trigonal Cd₅Te₄Se (space group P3m1), Bᵢ center | r²SCAN+rVV10 (remark: with one Cd atom pushed out of its site) | volume occupied by a single inserted B atom -3.0 Å³
cubic MoW (space group Fd3̄m), Bᵢ center | MS2 | volume occupied by a single inserted B atom 9.8 Å³ | total magnetic moment of the cell with one extra B atom relative to the pristine cell 0.00 Bohr magnetons
monoclinic Ta₃YN₆ (space group P2₁/m), Bᵢ center | r2SCAN | volume occupied by a single inserted B atom 11.3 Å³ | total magnetic moment of the cell with one extra B atom relative to the pristine cell 0.00 Bohr magnetons
Zn3N2 (space group Ia-3), interstitial B | r2SCAN | volume occupied by a single inserted B atom 19.3 Å³ | total magnetic moment of the cell with one extra B atom relative to the pristine cell 0.00 Bohr magnetons
Gd2Si2O7 (space group P21/c), interstitial B | r2SCAN | volume occupied by a single inserted B atom 20.6 Å³ | total magnetic moment of the cell with one extra B atom relative to the pristine cell 0.24 Bohr magnetons
rhombohedral Zr₃C₂ (space group R3̄m), Bᵢ center | r2SCAN | volume occupied by a single inserted B atom 7.0 Å³ | total magnetic moment of the cell with one extra B atom relative to the pristine cell 0.00 Bohr magnetons
orthorhombic Ga₃Zn₃Sc₂ (space group Pmmm), Bᵢ center | r2SCAN | volume occupied by a single inserted B atom 2.3 Å³ | total magnetic moment of the cell with one extra B atom relative to the pristine cell 0.00 Bohr magnetons
triclinic Ge₅Si₁₁ (space group P1), Bᵢ center | r2SCAN | volume occupied by a single inserted B atom 2.4 Å³ | total magnetic moment of the cell with one extra B atom relative to the pristine cell 1 Bohr magnetons
Cd3Se2S (space group Cc), interstitial B | r²SCAN+rVV10 | volume occupied by a single inserted B atom 22.8 Å³ | total magnetic moment of the cell with one extra B atom relative to the pristine cell 0.00 Bohr magnetons
cubic Ga₁₂CoY₄ (space group Im3̄m), Bᵢ center | r2SCAN | volume occupied by a single inserted B atom 8.2 Å³ | total magnetic moment of the cell with one extra B atom relative to the pristine cell 0.00 Bohr magnetons
monoclinic V₅C₂ (space group C2/c), Bᵢ center | r2SCAN | volume occupied by a single inserted B atom 6.6 Å³ | total magnetic moment of the cell with one extra B atom relative to the pristine cell 0.00 Bohr magnetons
orthorhombic ScSi₃ (space group Cmcm), Bᵢ center | r2SCAN (remark: with one Si atom pushed out of its site) | volume occupied by a single inserted B atom 1.7 Å³